Formula	Space group	Functional	Electrons per atom (filled shells, Ge 4p)	Band centre from the Fermi level (filled shells, Ge 4p) [eV]
Sc2Ti3Ge4	P21/c	r²SCAN	3.2	-2.92